Ru2Si (Pnma): theory against experiment

### Density
| source | value | notes |
|---|---|---|
| PBEsol | 9.906 g/cm³ | calculated |
| r²SCAN | 9.81 g/cm³ | calculated |
| LDA | 10.09 g/cm³ | calculated |
| optB86b-vdW | 9.73 g/cm³ | calculated |
| lab | 9.749 g/cm³ | X-ray |
| lab | 9.75 g/cm³ | orthorhombic |